Calculations on GaNiRuMn(110) [F-43m] (6.2 Å thick) with HSE06 yield a calculated band gap of 0.00 eV. With optB88-vdW, we obtain for AlPt4Sc2Ge(010) [Amm2] (7.0 Å thick) a density of states within about 0.2 eV of the Fermi level of 0.451 states/eV per atom. With HSE06, we obtain for monoclinic barium bismuth oxide [C2/m] a calculated band gap of 0.90 eV. With PBEsol+D3(BJ), we obtain for K2Na2SeTe [P4mm] a calculated band gap of 1.91 eV.